{"formula": "alpha-cristobalite SiO₂ (101) surface carrying 4.9 × 10¹⁴ single silanols/cm²", "case": "band of the O-H stretch of hydrogen-bonded OH bonded to Hf and Si (one mode per cell) at the reacting site after the step O-HfI3* + H → O-HfI2* + HI (earlier: HfI4 binds at O-H and loses I as HI), 1.6 nm² surface cell", "xc": "r2SCAN+rVV10", "remark": "such values missed their lab check in r2SCAN+rVV10; the product may have lower forms; rough for a hydrogen-bonded group", "anharmonic wavenumber estimated from a Morse potential [cm⁻¹]": 3325}
{"formula": "NbC", "sg": "Fm-3m, no. 225", "case": "Cl at an interstitial site (Clᵢ), competing low-energy geometry, Cl_C plus the kicked-out C in an off-lattice position, Cl coordination: 6 Nb + 7 C, d(Cl–nearest ideal C site) = 0.12 Å", "xc": "RPBE on rescaled r2SCAN geometries", "remark": "not checked against measurements; the small cell strains the interstitial, raising its energy", "E − E_ref (no ZPE, ref. = most stable site in r2SCAN, with Cl adjacent to 6 Nb + 6 C and host C moved off-lattice) [eV]": 0.24}
{"formula": "polar orthorhombic HfO₂ (space group Pca2_1) with 6.25% of the cations replaced by Ca and 12.5% by Ta", "case": "stress-free, one Hf₂₆Ta₄Ca₂O₆₄ SQS, homogeneous ferroelectric reversal, oxygen shifting across the cation planes via the Pbcm phase", "xc": "DFT (LDA)", "remark": "the same calculation in r2SCAN+rVV10 missed its lab check; real films switch at far lower fields", "intrinsic coercive field for forward switching, from the steepest slope of the energy path [MV/cm]": 20.1, "intrinsic Ec from the steepest slope of the path (backward) [MV/cm]": 22.8}
{"formula": "SiCl₃* → SiCl₂* + Cl* on Ru/Si-terminated RuSi(110) (CsCl-type) with 14.4 Si per nm² already adsorbed", "case": "supercell area of 0.97 nm²", "xc": "rev-vdW-DF2", "remark": "not checked against measurements; the surface itself rearranges", "ΔE_rxn (species adsorbed separately) [eV]": -0.04}
{"formula": "gallium zinc oxide (amorphous, 2 Ga per 1 Zn)", "case": "mean spectrum of 8 random O atoms, pristine, quenched model 6, 1 eV broadening, energies calibrated against the measured ZnO peak", "xc": "r2SCAN with half a core hole", "remark": "not checked against measurements; a learned potential made the glass", "σ_peak of the O K-edge absorption (single peak) [Mb]": 1.07}
{"formula": "Ru on the Sc site at the coincidence interface between Al₃Sc(111) and N-terminated TiN(111)", "case": "1 solute per 0.87 nm², 1:4 surface unit cell match, twist angle 0°, TiN strain -3.4% and -3.4%", "xc": "DFT-PBEsol", "remark": "the same calculation in r2SCAN missed its lab check; an idealized interface, with no sites tried inside the TiN; the conductor would break within itself first", "Rice-Wang ΔW_sep per solute, solute retained on the cleaved Al₃Sc surface (< 0 embrittling) [eV]": -0.80}
{"formula": "amorphous HfSiO4", "case": "reaction Si-O + HBr → Si-Br + H-O of one molecule with one Si-O bond, mean over 3 typical bonds", "xc": "PBE0-D3(BJ) on r2SCAN+rVV10 geometries", "remark": "the same calculation in r2SCAN+rVV10 missed its lab check on reaction energies; a learned potential made the glass; the search is unsure in glasses with a metal; many such bonds gave no path; at some sites the attacked bond doesn't fully break", "product-state energy with the free molecule plus empty glass as the zero of energy (negative = more stable) [eV]": 1.01}
{"formula": "RhAl", "sg": "Pm-3m, no. 221", "case": "[110] tensile deformation with full transverse and shear relaxation", "xc": "DFT-r2SCAN", "remark": "not checked against measurements; approximate; only a few wavevectors were tested", "ideal strength (true stress, limited by elastic instability) [GPa]": 19.1, "tensile engineering strain at first instability [%]": 7.5}
{"formula": "cassiterite (SnO₂)", "case": "Zn–Sb defect pair (Zn_Sn–Sb_Sn), charge 0, spin 1/2, about Cs symmetry, nucleus: Sn with 6 O at 2.01 to 2.08 Å, 4.69 Å from the atom with the most spin", "xc": "DD-PBE0 on HSE06 geometries", "remark": "the isotropic part lacks core polarization", "Fermi contact term of the ¹¹⁹Sn hyperfine interaction [MHz]": 15.7, "¹¹⁹Sn dipolar hyperfine coupling T (A∥ = a_iso + 2T) [MHz]": 0.35}
{"formula": "monoclinic HfO2", "sg": "P21/c", "case": "interstitial Fe, charge +2, 2 unpaired electrons, no free-carrier scattering, 1e20 defects/cm³, axes a < b < c", "xc": "PBEsol (partly with r2SCAN force constants) + T-matrix and Boltzmann transport", "remark": "the same calculation in r2SCAN missed its lab check on dopants that give free carriers; the defect's scattering is probably a little low; leaves out scattering by the defect's spin or reorientation; the host's anharmonic force constants fit less well than usual; sensitive to a small gap between the defect's levels", "lattice thermal conductivity κ_lat in the [100] direction at 300 K [W/m·K]": 10.8, "b-axis lattice thermal conductivity κ_lat at 300 K [W/m·K]": 12.4, "κph (⊥ ab, T = 300 K) [W/m·K]": 9.42}
{"formula": "AlN(10-10), with one OH on each top Al and one H on each top N, after replacing 4.3 OH per nm² by Br", "case": "reaction OH(surface) + 1/2 Br2(g) → Br(surface) + 1/2 O2(g) + 1/2 H2(g), 0.93 nm² cell", "xc": "r2SCAN+rVV10", "remark": "not checked against measurements; the starting surface has a lower form", "integral reaction energy at this coverage, averaged from zero coverage [eV]": 1.96}
{"formula": "NiAl", "sg": "Pm-3m, no. 221", "case": "Bi solute, Δμi ≤ 0 and vacancy E_f ≥ 0 as the only bounds on the rich limits, no limits from other compounds", "xc": "optB86b-vdW on r2SCAN geometries", "remark": "the same calculation in r2SCAN missed its lab check; may not be converged with the cell's size; this route is in doubt", "equilibrium activation energy for diffusion by the Ni vacancy mechanism, relative to its most stable site (Ni-rich limit) [eV]": 5.85, "equilibrium activation energy for diffusion by the Ni vacancy mechanism, relative to its most stable site (Al-rich limit) [eV]": 2.66}
{"formula": "surface decomposition of CH₃NCH₂* to CH₃NCH* + H* on the Si termination of Mo₅Si₃(110)", "xc": "RPBE//rev-vdW-DF2", "remark": "not checked against measurements", "ΔE_rxn (species adsorbed separately) [eV]": 0.13}
{"formula": "theta-Al₂O₃", "case": "Cl at an interstitial site (Clᵢ), at the global minimum of its migration energy profile", "xc": "DFT-PBEsol", "remark": "a rival form or path lies close; not checked against measurements", "lowest principal value of the force dipole tensor at defect charge q = +1, Fermi level at the top of the valence band (positive when it dilates the crystal) [eV]": 10.6, "intermediate principal component of the defect elastic dipole in charge state +1, Fermi energy at the valence-band maximum, positive for a defect that expands the host [eV]": 16.8, "P1 in the +1 charge state for EF = Ev (elastic dipole principal values ordered P1 ≥ P2 ≥ P3, positive for dilatation of the crystal) [eV]": 36.4}
{"formula": "Ru(cod)(CO)3 adsorbed on Ru(0001) precovered with 1.3 cod per nm²", "case": "1.59 nm² cell, cod: 1,5-cyclooctadiene", "xc": "rev-vdW-DF2", "remark": "an adsorbed state may be short-lived", "minimum Ru-Ru bond length between adsorbate and surface [Å]": 2.67, "shortest C–Ru bond length between adsorbate and surface [Å]": 2.06, "shortest O–Ru bond length between adsorbate and surface [Å]": 2.16, "maximum Ru–C bond distance in the adsorbate [Å]": 2.28, "maximum C-C bond length within the adsorbate [Å]": 1.54, "maximum C–O bond distance in the adsorbate [Å]": 1.27}
{"formula": "HfZrO4", "sg": "Pc", "case": "Sr on Hf's site next to W on Hf's site, polar orthorhombic phase, Hf and Zr in alternate (001) planes, charge 0", "xc": "DFT-r2SCAN", "remark": "such values missed their lab check", "initial-state chemical shift of the oxygen 1s binding energy, referenced to the perfect lattice, for the atom with the higher value of 2 distinct kinds lying 3.2 Å from the centre of the defect [eV]": 0.49, "initial-state O 1s core-level shift ΔEB with respect to the perfect crystal for the atom at 3.7 Å from the defect centre [eV]": 0.94, "initial-state O 1s core-level shift ΔEB with respect to the perfect crystal for the atom at 3.8 Å from the defect centre [eV]": 0.03, "initial-state O 1s core-level shift ΔEB with respect to the perfect crystal for the atom at 3.9 Å from the defect centre [eV]": 0.31, "initial-state O 1s core-level shift ΔEB with respect to the perfect crystal for the atom at 4.0 Å from the defect centre [eV]": -0.47, "initial-state O 1s core-level shift ΔEB with respect to the perfect crystal for the atom at 4.2 Å from the defect centre [eV]": -0.31}